Simulation summary

[transition-state theory on r2SCAN+rVV10] chlorine-passivated silicon (001) 2×1 surface at +1.5% strain parallel to the surface, reaction H2(g) + Cl* → H* + HCl(g) (exchange with a surface group; the two bonds swap partners) at a surface Si atom, 2.44 nm² cell (remark: not checked against measurements): log10 of the number of barrier crossings per second per free site from the gas at 1 Torr, 400 °C = -10.2, log10 of the number of barrier crossings per second per free site from the gas at 1 Torr, 600 °C = -6.9, log10 of the number of barrier crossings per second per free site from the gas at 1 Torr, 800 °C = -4.8, log10 of the number of barrier crossings per second per free site from the gas at 1 Torr, 1000 °C = -3.3
[transition-state theory on rev-vdW-DF2//r2SCAN+rVV10] α-cristobalite SiO2(101) with 4.9 single silanols per nm², reaction O-HfCl(OH)2* + H2O → O-Hf(OH)3* + HCl (co-reactant's ligand exchange; following O-H* + HfCl4 → O-HfCl3* + HCl and then O-HfCl3* + H2O → O-HfCl2(OH)* + HCl and then O-HfCl2(OH)* + H2O → O-HfCl(OH)2* + HCl; the grafted Hf is bonded to one O and one OH of the surface), 1.63 nm² cell (remark: r2SCAN+rVV10 missed its lab check on barriers; the products lie above the transition state; the saddle may be that of another motion): log10 of the number of barrier crossings per second per free site from the gas at 1 Torr, 100 °C = 2.1, log10 of the number of barrier crossings per second per free site from the gas at 1 Torr, 200 °C = 2.2, log10 of the number of barrier crossings per second per free site from the gas at 1 Torr, 300 °C = 2.3, log10 of the number of barrier crossings per second per free site from the gas at 1 Torr, 400 °C = 2.4, log10[k(100 °C)/s⁻¹], starting from the adsorbed state = 4.3, log10[k(200 °C)/s⁻¹], starting from the adsorbed state = 6.0